* chalcopyrite copper aluminum disulfide, (211) face: r2SCAN+rVV10 surface energy σ 0.97 J m⁻²